Task: estimate the HSE06 hybrid DFT result for a (100)-oriented film of Au3Lu (thickness ~7 Å, Cu replacing the outermost Au atoms).
Answer: density of states within about 0.2 eV of the Fermi level 0.360 states/eV per atom